Task: estimate the optB86b-vdW on r2SCAN geometries result for dissolved Mo in CoSi2 (Fm-3m) (rich limits set by the pure elements or spontaneous vacancies, ignoring other compounds) (remark: the same calculation in r2SCAN missed its lab check; this route is in doubt).
Answer: equilibrium activation energy of diffusion by Co vacancies, from its most stable site (Co-rich) 6.31 eV and equilibrium activation energy of diffusion by Co vacancies, from its most stable site (Si-rich) 3.30 eV